Computed values

[DFT-r2SCAN] SiC [F-43m, cubic], Si_i at the Si-core Lomer edge dislocation, Burgers vector 1/2⟨110⟩, line along ⟨110⟩, glide plane (001), core structure: 5/7 ring, one defect per 12.3 Å of line (remark: not checked against measurements; an electronic state is unsure; the crystal between the cell's cores is strongly sheared): charge transition level ε(+1/0) at the dislocation core, relative to the bulk VBM = 0.97 eV, (+3/+2) transition level above the bulk valence band maximum for the defect in bulk material = 1.28 eV, (+2/0) transition level above the bulk valence band maximum for the defect in bulk material = 1.42 eV